DFT results

Calculations on Bi₃Te₄ (R3̄m) with r2SCAN+rVV10 yield a plasma frequency of 3.61 eV, a rms Fermi velocity of 6.06 ×10⁵ m/s, a resistivity times mean free path of 24.9 ×10⁻¹⁶ Ω m², a lowest plasma frequency of 2.55 eV, a highest plasma frequency of 4.04 eV and a resistivity times mean free path along best axis of 21.0 ×10⁻¹⁶ Ω m².
With r2SCAN meta-GGA, we obtain for Au2Zn8Sn (C2/m) a plasma frequency of 7.60 eV, a rms Fermi velocity of 10.7 ×10⁵ m/s, a resistivity times mean free path of 9.70 ×10⁻¹⁶ Ω m², a lowest plasma frequency of 6.61 eV, a highest plasma frequency of 8.14 eV and a resistivity times mean free path along best axis of 8.67 ×10⁻¹⁶ Ω m².
Calculations on Mg2Rh5SiP2 (P4/mbm) with r2SCAN meta-GGA yield a plasma frequency of 4.50 eV, a rms Fermi velocity of 6.03 ×10⁵ m/s, a resistivity times mean free path of 16.5 ×10⁻¹⁶ Ω m², a lowest plasma frequency of 2.93 eV, a highest plasma frequency of 6.59 eV and a resistivity times mean free path along best axis of 7.90 ×10⁻¹⁶ Ω m².
With r2SCAN meta-GGA, we obtain for Co4NiIn5 (P4/mmm) a plasma frequency of 3.37 eV, a rms Fermi velocity of 3.54 ×10⁵ m/s, a resistivity times mean free path of 17.8 ×10⁻¹⁶ Ω m², a lowest plasma frequency of 3.23 eV, a highest plasma frequency of 3.65 eV and a resistivity times mean free path along best axis of 17.0 ×10⁻¹⁶ Ω m².
Calculations on Dy₂Ni₁₂As₇ (P6̄) with r2SCAN meta-GGA yield a plasma frequency of 1.95 eV, a rms Fermi velocity of 1.95 ×10⁵ m/s, a resistivity times mean free path of 28.0 ×10⁻¹⁶ Ω m², a lowest plasma frequency of 1.31 eV, a highest plasma frequency of 2.84 eV and a resistivity times mean free path along best axis of 14.7 ×10⁻¹⁶ Ω m².
With r2SCAN meta-GGA, we obtain for Sr₂Cu₅Zn₄ (Fmmm) a plasma frequency of 4.55 eV, a rms Fermi velocity of 6.15 ×10⁵ m/s, a resistivity times mean free path of 16.5 ×10⁻¹⁶ Ω m², a lowest plasma frequency of 4.13 eV, a highest plasma frequency of 5.20 eV and a resistivity times mean free path along best axis of 13.0 ×10⁻¹⁶ Ω m².
Calculations on Sr₂Pt₃Ge₅ (Ibam) with r2SCAN meta-GGA yield a plasma frequency of 3.32 eV, a rms Fermi velocity of 4.94 ×10⁵ m/s, a resistivity times mean free path of 23.6 ×10⁻¹⁶ Ω m², a lowest plasma frequency of 3.12 eV, a highest plasma frequency of 3.67 eV and a resistivity times mean free path along best axis of 20.3 ×10⁻¹⁶ Ω m².
With r2SCAN meta-GGA, we obtain for ScZrAg₆ (C2/m) a plasma frequency of 3.85 eV, a rms Fermi velocity of 4.73 ×10⁵ m/s, a resistivity times mean free path of 16.8 ×10⁻¹⁶ Ω m², a lowest plasma frequency of 2.86 eV, a highest plasma frequency of 4.69 eV and a resistivity times mean free path along best axis of 11.7 ×10⁻¹⁶ Ω m².
With r2SCAN meta-GGA, we obtain for L12 Ni₃Pd a plasma frequency of 7.06 eV, a rms Fermi velocity of 4.30 ×10⁵ m/s, a resistivity times mean free path of 5.54 ×10⁻¹⁶ Ω m² and a spin polarisation of current of 26 %.
With r2SCAN meta-GGA, we obtain for MgCu₈ (I4/mmm) a plasma frequency of 7.82 eV, a rms Fermi velocity of 9.88 ×10⁵ m/s, a resistivity times mean free path of 8.24 ×10⁻¹⁶ Ω m², a lowest plasma frequency of 7.59 eV, a highest plasma frequency of 8.28 eV and a resistivity times mean free path along best axis of 7.54 ×10⁻¹⁶ Ω m².
Calculations on LaPTe (P21/m) with r2SCAN+rVV10 yield a plasma frequency of 1.74 eV, a rms Fermi velocity of 3.52 ×10⁵ m/s, a resistivity times mean free path of 67.6 ×10⁻¹⁶ Ω m², a lowest plasma frequency of 1.14 eV, a highest plasma frequency of 2.24 eV and a resistivity times mean free path along best axis of 49.4 ×10⁻¹⁶ Ω m².
Calculations on BaCoNiP2 (I-4m2) with r2SCAN meta-GGA yield a plasma frequency of 3.31 eV, a rms Fermi velocity of 3.48 ×10⁵ m/s, a resistivity times mean free path of 16.9 ×10⁻¹⁶ Ω m², a lowest plasma frequency of 2.73 eV, a highest plasma frequency of 3.57 eV and a resistivity times mean free path along best axis of 14.3 ×10⁻¹⁶ Ω m².
With r2SCAN meta-GGA, we obtain for TiCu2Al3 (Cmmm) a plasma frequency of 5.18 eV, a rms Fermi velocity of 5.43 ×10⁵ m/s, a resistivity times mean free path of 11.1 ×10⁻¹⁶ Ω m², a lowest plasma frequency of 3.50 eV, a highest plasma frequency of 6.59 eV and a resistivity times mean free path along best axis of 6.86 ×10⁻¹⁶ Ω m².
With r2SCAN+rVV10, we obtain for Ba₅BiAs₂ (I4/mcm) a plasma frequency of 0.32 eV, a rms Fermi velocity of 1.95 ×10⁵ m/s, a resistivity times mean free path of 963 ×10⁻¹⁶ Ω m², a lowest plasma frequency of 0.28 eV, a highest plasma frequency of 0.34 eV and a resistivity times mean free path along best axis of 885 ×10⁻¹⁶ Ω m².
Calculations on Sc₄NiCu₂Ag (R3̄m) with r2SCAN meta-GGA yield a plasma frequency of 4.78 eV, a rms Fermi velocity of 4.83 ×10⁵ m/s, a resistivity times mean free path of 10.9 ×10⁻¹⁶ Ω m², a lowest plasma frequency of 4.67 eV, a highest plasma frequency of 4.83 eV and a resistivity times mean free path along best axis of 10.7 ×10⁻¹⁶ Ω m².
With r2SCAN meta-GGA, we obtain for MoRhP₂ (P6₃/mmc) a plasma frequency of 4.36 eV, a rms Fermi velocity of 5.00 ×10⁵ m/s, a resistivity times mean free path of 13.6 ×10⁻¹⁶ Ω m², a lowest plasma frequency of 4.11 eV, a highest plasma frequency of 4.82 eV and a resistivity times mean free path along best axis of 13.6 ×10⁻¹⁶ Ω m².
With r2SCAN meta-GGA, we obtain for BaSrMgTaO₆ (F4̄3m) a plasma frequency of 1.79 eV, a rms Fermi velocity of 2.00 ×10⁵ m/s, a resistivity times mean free path of 32.0 ×10⁻¹⁶ Ω m² and a spin polarisation of current of -100 %.
With r2SCAN meta-GGA, we obtain for Sr₂Co₂CP₂ (C2/m) a plasma frequency of 2.41 eV, a rms Fermi velocity of 3.03 ×10⁵ m/s, a resistivity times mean free path of 28.1 ×10⁻¹⁶ Ω m², a lowest plasma frequency of 1.63 eV, a highest plasma frequency of 2.85 eV and a resistivity times mean free path along best axis of 20.4 ×10⁻¹⁶ Ω m².
Calculations on CuMnSnS₄ (Imma) with r2SCAN meta-GGA yield a plasma frequency of 1.81 eV, a rms Fermi velocity of 2.92 ×10⁵ m/s, a resistivity times mean free path of 46.4 ×10⁻¹⁶ Ω m², a lowest plasma frequency of 1.54 eV, a highest plasma frequency of 2.02 eV and a resistivity times mean free path along best axis of 37.7 ×10⁻¹⁶ Ω m².
Calculations on Ta₅Al₄ (P6₃/mcm) with r2SCAN meta-GGA yield a plasma frequency of 2.77 eV, a rms Fermi velocity of 3.83 ×10⁵ m/s, a resistivity times mean free path of 25.6 ×10⁻¹⁶ Ω m², a lowest plasma frequency of 2.55 eV, a highest plasma frequency of 3.17 eV and a resistivity times mean free path along best axis of 21.1 ×10⁻¹⁶ Ω m².
With r2SCAN meta-GGA, we obtain for Ca2Rh3Bi (R-3m) a plasma frequency of 3.47 eV, a rms Fermi velocity of 4.25 ×10⁵ m/s, a resistivity times mean free path of 18.6 ×10⁻¹⁶ Ω m², a lowest plasma frequency of 3.10 eV, a highest plasma frequency of 4.11 eV and a resistivity times mean free path along best axis of 15.5 ×10⁻¹⁶ Ω m².
With r2SCAN meta-GGA, we obtain for Mn₃NiIr₄ (Pmmm) a plasma frequency of 4.40 eV, a rms Fermi velocity of 4.12 ×10⁵ m/s, a resistivity times mean free path of 11.9 ×10⁻¹⁶ Ω m², a lowest plasma frequency of 3.89 eV, a highest plasma frequency of 4.95 eV and a resistivity times mean free path along best axis of 9.65 ×10⁻¹⁶ Ω m².
With r2SCAN meta-GGA, we obtain for Pd12Cu6Bi (R-3) a plasma frequency of 3.34 eV, a rms Fermi velocity of 3.10 ×10⁵ m/s, a resistivity times mean free path of 15.6 ×10⁻¹⁶ Ω m², a lowest plasma frequency of 3.14 eV, a highest plasma frequency of 3.70 eV and a resistivity times mean free path along best axis of 12.8 ×10⁻¹⁶ Ω m².
Calculations on PbCr₃(BO₃)₄ (R32) with r2SCAN+U yield a plasma frequency of 0.30 eV, a rms Fermi velocity of 1.08 ×10⁵ m/s, a resistivity times mean free path of 663 ×10⁻¹⁶ Ω m², a lowest plasma frequency of 0.20 eV, a highest plasma frequency of 0.34 eV and a resistivity times mean free path along best axis of 550 ×10⁻¹⁶ Ω m².
Calculations on VPd5Pt2 (Pbam) with r2SCAN meta-GGA yield a plasma frequency of 3.55 eV, a rms Fermi velocity of 2.71 ×10⁵ m/s, a resistivity times mean free path of 12.4 ×10⁻¹⁶ Ω m², a lowest plasma frequency of 3.03 eV, a highest plasma frequency of 4.29 eV and a resistivity times mean free path along best axis of 9.28 ×10⁻¹⁶ Ω m².
With r2SCAN meta-GGA, we obtain for Ba₂SrAg₂ (P4/mbm) a plasma frequency of 2.19 eV, a rms Fermi velocity of 3.33 ×10⁵ m/s, a resistivity times mean free path of 35.9 ×10⁻¹⁶ Ω m², a lowest plasma frequency of 2.18 eV, a highest plasma frequency of 2.19 eV and a resistivity times mean free path along best axis of 35.3 ×10⁻¹⁶ Ω m².
With r2SCAN+rVV10, we obtain for BiPtTe (P213) a plasma frequency of 3.91 eV, a rms Fermi velocity of 5.74 ×10⁵ m/s and a resistivity times mean free path of 19.5 ×10⁻¹⁶ Ω m².
With r2SCAN meta-GGA, we obtain for Zr₂Fe₂Ni₅ (C2/m) a plasma frequency of 3.01 eV, a rms Fermi velocity of 2.91 ×10⁵ m/s, a resistivity times mean free path of 17.8 ×10⁻¹⁶ Ω m², a lowest plasma frequency of 2.40 eV, a highest plasma frequency of 3.28 eV and a resistivity times mean free path along best axis of 15.6 ×10⁻¹⁶ Ω m².
Calculations on ZnIn₂Ga₉ (P4/mmm) with r2SCAN meta-GGA yield a plasma frequency of 8.29 eV, a rms Fermi velocity of 11.6 ×10⁵ m/s, a resistivity times mean free path of 8.79 ×10⁻¹⁶ Ω m², a lowest plasma frequency of 5.64 eV, a highest plasma frequency of 9.34 eV and a resistivity times mean free path along best axis of 7.10 ×10⁻¹⁶ Ω m².
With r2SCAN meta-GGA, we obtain for Zr2IrAl3 (R-3m) a plasma frequency of 3.94 eV, a rms Fermi velocity of 4.55 ×10⁵ m/s, a resistivity times mean free path of 15.4 ×10⁻¹⁶ Ω m², a lowest plasma frequency of 3.64 eV, a highest plasma frequency of 4.47 eV and a resistivity times mean free path along best axis of 12.5 ×10⁻¹⁶ Ω m².
With r2SCAN meta-GGA, we obtain for RuRh4Al5 (P4/mmm) a plasma frequency of 4.35 eV, a rms Fermi velocity of 6.59 ×10⁵ m/s, a resistivity times mean free path of 20.1 ×10⁻¹⁶ Ω m², a lowest plasma frequency of 4.12 eV, a highest plasma frequency of 4.46 eV and a resistivity times mean free path along best axis of 18.6 ×10⁻¹⁶ Ω m².
With r2SCAN meta-GGA, we obtain for YAuAl₃ (Pnma) a plasma frequency of 3.28 eV, a rms Fermi velocity of 5.29 ×10⁵ m/s, a resistivity times mean free path of 25.3 ×10⁻¹⁶ Ω m², a lowest plasma frequency of 2.44 eV, a highest plasma frequency of 4.41 eV and a resistivity times mean free path along best axis of 14.0 ×10⁻¹⁶ Ω m².